Calculated properties

tetragonal CeAgSb₂ [P4/nmm] by DFT (PBE) → E_f -0.7 eV per atom
K2AgCoF6 [Fm-3m] by r2SCAN meta-GGA → E_f -2.4 eV per atom